Computed values

We ran SevenNet-l3i5 (machine-learned potential) on barium titanate (space group P63/mmc) and found that its formation energy is -3.07 eV atom⁻¹. In experiments on BaTiO3 (P4mm), the formation enthalpy is -1659.8 kJ/mol, or -3.4405 eV/atom (298 K).
We ran GGA-PBEsol on Li3V3S5Se (space group Cm) (biaxial ε∥ = -1.5%, (001) plane) and found that its longest center-to-vertex distance in the S coordination polyhedron is 2.660 Å and its (001) out-of-plane strain is 1.258 %.
When Se3Cl2 (space group P21/c) (uniaxially strained by +1.2% along [100]) is calculated with PBEsol+D3(BJ), the CBM effective mass is 0.85 m0.
We ran AM05 on a two-dimensional structure of RuNiCl6 and found that its VBM depth below vacuum is 6.05 eV.